Computed values

According to HSE06 hybrid DFT, the (11-20) facet of SnGe4SSe4 (R3m) (5.9 Å film) has a mean distance to the closest neighbouring atom of 2.443 angstrom, a film thickness (nucleus to nucleus) of 3.900 angstrom and a shortest interatomic distance of 2.313 angstrom.
According to r2SCAN meta-GGA, the (10-10) facet of SrRh2 (P63/mmc) (14.0 Å film) has a mean distance to the closest neighbouring atom of 2.802 angstrom, a film thickness (nucleus to nucleus) of 12.99 angstrom and a shortest interatomic distance of 2.586 angstrom.